Simulation summary

crystal; space group; theory; energy of formation [eV per atom]
ordered Mg₀.₅Cd₀.₅Zn₂P₂; C2/m, #12; PET-OMat-S (machine-learned potential); -0.24